HSE06 hybrid DFT predicts that W_i in zinc-blende Si0.5Ge0.5 (an ordered alloy, charge +1, spin 1/2, about C3v symmetry, nucleus: Si with 4 Ge at 2.39 to 2.40 Å, 4.62 Å from the atom with the most spin, mean of 3 alike) (remark: sensitive to the k-mesh; the isotropic part lacks core polarization) has a ²⁹Si principal hyperfine coupling constant (smallest in magnitude) of -5.52 MHz, a ²⁹Si principal hyperfine coupling constant (intermediate in magnitude) of -5.53 MHz and a ²⁹Si principal hyperfine coupling constant of largest magnitude of -6.57 MHz.

HSE06 hybrid DFT predicts that Ag_i in β-Si3N4 in P63/m (charge -2, spin 1/2, about Cs symmetry, nucleus: Si with 4 N at 1.80 to 1.92 Å and 1 Si at 2.37 Å, with the most spin, mean of 2 alike) (remark: this charge is never the stable one; the isotropic part lacks core polarization) has a ²⁹Si principal hyperfine coupling constant (smallest in magnitude) of -123 MHz, a ²⁹Si principal hyperfine coupling constant (intermediate in magnitude) of -127 MHz and a ²⁹Si principal hyperfine coupling constant of largest magnitude of -193 MHz.

HSE06 hybrid DFT gives Au_Si–Sn_Si in Si-I (charge +1, spin 1, about C3v symmetry, nucleus: Si with 4 Si at 2.35 to 2.36 Å, 7.72 Å from the atom with the most spin, mean of 6 alike) (remark: the ground state is unsure; the isotropic part lacks core polarization) a ²⁹Si principal hyperfine coupling constant (smallest in magnitude) of -1.51 MHz, a ²⁹Si principal hyperfine coupling constant (intermediate in magnitude) of -1.64 MHz and a ²⁹Si principal hyperfine coupling constant of largest magnitude of -4.60 MHz.

HSE06 hybrid DFT predicts that Si_C–Ti_Si in 4H-SiC (4H polytype, charge +1, spin 1/2, on the quasi-cubic site of C and the quasi-cubic site of Si, about C3v symmetry, nucleus: Si with 4 C at 1.89 to 1.90 Å, 3.36 Å from the atom with the most spin) (remark: the isotropic part lacks core polarization) has a ²⁹Si principal hyperfine coupling constant (smallest in magnitude) of -15.5 MHz, a ²⁹Si principal hyperfine coupling constant (intermediate in magnitude) of -15.5 MHz and a ²⁹Si principal hyperfine coupling constant of largest magnitude of -16.5 MHz.

HSE06 hybrid DFT gives Mg_Al–Si_Al in alpha-Al2O3 (charge +1, spin 1/2, about C1 symmetry, nucleus: Si with 6 O at 1.76 to 1.89 Å, part of the defect, 5.56 Å from the atom with the most spin) (remark: the isotropic part lacks core polarization) a ²⁹Si principal hyperfine coupling constant (smallest in magnitude) of 0.11 MHz, a ²⁹Si principal hyperfine coupling constant (intermediate in magnitude) of -0.12 MHz and a ²⁹Si principal hyperfine coupling constant of largest magnitude of 0.12 MHz.

HSE06 hybrid DFT gives F_O–Si_Zr in m-ZrO2 (charge 0, spin 1/2, on the O site with 4 Zr at a mean 2.21 Å, about C1 symmetry, nucleus: Si with 3 O at 1.66 to 1.68 Å, part of the defect and with the most spin) (remark: this charge is never the stable one; the isotropic part lacks core polarization) a ²⁹Si principal hyperfine coupling constant (smallest in magnitude) of -1521 MHz, a ²⁹Si principal hyperfine coupling constant (intermediate in magnitude) of -1522 MHz and a ²⁹Si principal hyperfine coupling constant of largest magnitude of -1705 MHz.